gaseous Ta(NtBu)(NEt2)3, name: (tert-butylimido)tris(diethylamido)tantalum (TBTDET) by ωB97M-V//ωB97X-D3(BJ) -> N 2p weight in the hole orbital created by vertical ionization 78 %, H 1s weight in the hole orbital created by vertical ionization 10 %, C 2p weight in the hole orbital created by vertical ionization 8 %, RMS radius of the orbital vacated by vertical ionization 2.5 Å
gaseous Ti(NH2)4, name: tetraamidotitanium by ωB97M-V//ωB97X-D3(BJ) -> N 2p weight in the hole orbital created by vertical ionization 93 %, Ti 3d weight in the hole orbital created by vertical ionization 6 %, RMS radius of the orbital vacated by vertical ionization 1.9 Å